{"compound": "amorphous In-Zn oxide (In:Zn = 5:1)", "system": "In atom (bonded to 5 O; to 6 O without the defect; 2.36 Å from the defect) at an O vacancy holding two H (charge 0; as two H on metals; the missing O was bonded to 3 In; nearest metals In at 1.8 Å, In at 2.3 Å, In at 2.4 Å, In at 3.1 Å and In at 3.3 Å)", "method": "LAK on r²SCAN geometries", "remark": "such values missed their lab check, which had only other elements; a learned potential made the glass", "¹¹⁵In quadrupolar coupling constant C_Q [MHz]": 93}
{"compound": "p(2×2) buckled-dimer reconstruction of clean Si(100)", "system": "band of the Si-Cl stretch of Cl bonded to Si (one mode per cell) at the reacting site before the step HfCl3* → HfCl2* + Cl* (earlier: HfCl4 dissociates at its bond to Cl), 1.2 nm² cell", "method": "PBEsol", "mean bond length ⟨r⟩ of the stretching bonds [Å]": 2.078}
{"compound": "Sn–O scission reaction between H3PO4 and a water-solvated tin silicate cluster (SnF3-OSi(OH)3)", "system": "3 further explicit waters, etchant at 1 mol/L, a path on which the metal first binds the new group", "method": "ωB97M-V/SMD//B3LYP-D4", "remark": "this method missed its lab check; in ωB97M-V/SMD it lies below a neighboring minimum, so is no barrier from that side; includes the metal's uptake of water; the metal may hold too few waters; forms with a further bridge, which can be much lower, were left out", "ΔG‡(TS2, H transfer) measured from the separated reactants at 25 °C [kJ mol⁻¹]": -118.9}
{"compound": "GaP (gallium phosphide)", "system": "Si–N defect pair (SiGa–NP), in its lowest form at each charge", "method": "r²SCAN", "remark": "the pair may not be bound; not checked against measurements", "Ω_rel for q = +1 with EF at the valence-band maximum [Å^3]": -24.6, "ΔV_rel (q = +1, EF = EC) [Å^3]": -27.6, "slope of defect formation energy vs. (001) biaxial tensile strain, charge state +1, Fermi level at VBM [meV/%]": 155, "strain sensitivity of the defect formation energy under [110] uniaxial tensile stress, signed minimum over orientations (q = +1, Fermi level at VBM) [meV/%]": 70, "upper limit over orientations of the formation energy vs. tensile strain slope, uniaxial stress along [110], charge +1, Fermi energy at the valence band edge [meV/%]": 82}
{"compound": "glassy Ga2O3", "system": "O atom (bonded to 3 Ga; 1.69 Å from the defect) at interstitial H (charge -1; as a hydroxyl; nearest metals Ga at 2.4 Å, Ga at 2.5 Å, Ga at 2.7 Å, Ga at 2.7 Å and Ga at 2.8 Å)", "method": "HSE06 on r²SCAN geometries", "remark": "such values missed their lab check; a learned potential made the glass; metals trap two of the electrons", "C_Q(¹⁷O) [MHz]": 3.99}
{"compound": "glassy InGaZnO4", "system": "O atom (bonded to 3 In and 1 Zn; 3.41 Å from the defect) at an O vacancy with one H 2.1 Å away (charge -1; as H on metal; the missing O was bonded to 1 Ga and 2 Zn; the metals nearest to the vacant site are Zn at 1.4 Å, Ga at 1.6 Å, Zn at 2.8 Å, Zn at 3.4 Å and Zn at 3.6 Å)", "method": "LAK on r²SCAN geometries", "remark": "such values missed their lab check; a learned potential made the glass; metals trap two of the electrons, and in HSE06 such forms are almost never as stable as charge +1", "C_Q(¹⁷O) [MHz]": 2.09}
{"compound": "α-cristobalite SiO2(101) slab bearing 4.9 single silanols (≡Si-OH) per square nanometer of surface", "system": "band of the Si-O stretch of OH bonded to Si (mixed with the motion of the slab's own bonds; the lower in wavenumber of 2 such; one mode per cell) at the reacting site after the step O-SiMe3* + ZrCl4 → O-ZrCl3* + SiMe3Cl (earlier: SiMe3(NMe2) binds at O-H and loses NMe2 as HNMe2), 1.6 nm² cell", "method": "PBEsol", "remark": "not checked against measurements; the product may have lower forms", "surface-normal component of the infrared intensity per cell [km/mol]": 60}
{"compound": "Al(CH3)2ClF(a) → Al(CH3)ClF(a) + CH3(a), RuAl(110), Al/Ru termination", "method": "RPBE//rev-vdW-DF2", "remark": "this method puts whole depositions too far uphill; an adsorbate has partly split", "reaction energy for separately adsorbed reactants and products [eV]": -0.70}
{"compound": "combined attack of HF(aq) and H3O⁺(aq) that cleaves the Si–N bond in silicon nitride modeled as the cluster Si(NHSiH3)2(NH2)-NH2", "system": "3 further explicit waters, etchant at 1 mol/L, its parts already together, associative path", "method": "PBE0-D3(BJ)/SMD//B3LYP-D4", "remark": "this method missed its lab check; the change with temperature is unreliable; rough, as its top isn't a saddle; ωB97M-V's Si-N barriers are far below those from measured etch rates", "decadic logarithm of the Eyring–Polanyi rate per bond in s⁻¹ at 80 °C with the pre-formed etchant complex at 1 mol dm⁻³": 7.4}
{"compound": "the reaction SiH3OC(CH3)(CHC(CH3)(O))* → acac* + SiH3* on Ir(100)", "system": "acac: acetylacetonate", "method": "RPBE//rev-vdW-DF2", "remark": "a lower, chelated state may have been missed; the path may rise further; it probably has a faster way to split; only an estimate, as no saddle converged; a reactant or product has no intact minimum; further bonds break past the saddle", "Ea from the adsorbed reactant [eV]": 0.25}
{"compound": "reaction TaH3(NH3)Cp2* → TaH3Cp2* + NH3* on N-terminated ε-TaN(10-11)", "method": "RPBE//rev-vdW-DF2", "remark": "this method puts whole depositions too far uphill; an adsorbate's ring lies on the surface, and has nearly left its metal", "reaction energy for separately adsorbed reactants and products [eV]": -1.73}
{"compound": "cubic ZnTe (zinc telluride)", "space_group": "F-43m, No. 216", "system": "Na replacing Zn at a full screw dislocation, Burgers vector 1/2⟨110⟩, line along ⟨110⟩, lowest core structure found, one defect per 17.3 Å of line", "method": "r²SCAN", "remark": "not checked against measurements", "charge transition level ε(+1/-1) at the dislocation core, relative to the bulk VBM [eV]": 0.28}